Calculated properties

Na$_2$MgGaF$_7$ weberite by r2SCAN → mean atomic volume 12.1 Å³/atom